Calculated properties

We ran r2SCAN meta-GGA on IrAl₂O₅ (No. 63) and found that its largest atomic moment is 0.18 μB, its magnetisation is 0.00 T and its lead of parallel spins over the best other order is -12 meV per magnetic atom. We ran r2SCAN meta-GGA on WZr (No. 74) and found that its density is 11.98 g/cm³, its energy above competing phases is 228 meV/atom, its cohesive energy is 6.70 eV/atom and its states at Fermi level is 0.99 per eV per atom. We ran r2SCAN meta-GGA on Sr₂Ge₂Si (No. 69) and found that its energy of formation is -0.5 eV per atom. When CaGa2P2 (P63/mmc) is calculated with r2SCAN meta-GGA, the energy of formation is -0.8 eV per atom.